Calculated properties

Q: What does r2SCAN give for YCuZnGa2 (space group I4mm)?
A: The volume is 17 Å³ per atom.

Q: What does PBEsol give for NbTiN (space group P4/nmm)?
A: The volume is 13 Å³ per atom.

Q: What does PBEsol give for Hf₅Fe₄Al (space group P4/mmm)?
A: The volume is 16 Å³ per atom.

Q: What does PBEsol+SOC give for MgTaOs₂ (space group P4/mmm)?
A: The volume is 15 Å³ per atom.

Q: What does SevenNet-0 (machine-learned potential) give for Ba₃Cu₆SiGe₂ (space group C2/m) (+2.25% isotropic strain within the (001) plane)?
A: The volume is 23 Å³ per atom.

Q: What does r2SCAN give for Y3RuZn3Ge2 (space group P-62m)?
A: The volume is 19 Å³ per atom.

Task: estimate the PBEsol result for LiNa₂VSe₄ (space group I4̄2m).
Answer: volume 25 Å³ per atom

Task: estimate the r2SCAN result for NaCdF₃ (space group Pm3̄m).
Answer: volume 17 Å³ per atom